First-principles data

crystal & symmetry & theory & calculated E$_{gap}$ [eV] \\
\hline
Cu3Ag3Sn2Sb2 & Pm & hybrid DFT (HSE06) & 0.00 \\